Computed values

1. CdZrNi2In in Cmmm, -0.5% uniaxial strain along [001]: PBEsol density of states N(E) averaged over approximately EF ± 0.2 eV 0.594 states/eV per atom